Task: estimate the LAK on r2SCAN geometries result for an In atom (neighbours O at 2.07, 2.08, 2.16, 2.21 and 2.29 Å; nearest metal Zn at 3.01 Å; 4.02 Å from the defect) at an O vacancy (charge +1; the missing O was bonded to 2 In and 2 Zn; nearest metals Zn at 1.9 Å, In at 2.1 Å, In at 2.4 Å, Ga at 3.0 Å and Zn at 3.4 Å) in am-InGaZnO4 (remark: not checked against measurements; a learned potential made the glass; it may ionize in a larger cell; the isotropic part lacks core polarization; this form is never the stable one in HSE06).
Answer: isotropic ¹¹⁵In hyperfine coupling 117 MHz, principal ¹¹⁵In hyperfine value (smallest in size) 116 MHz, principal ¹¹⁵In hyperfine value (middle in size) 116 MHz and principal ¹¹⁵In hyperfine value (largest in size) 118 MHz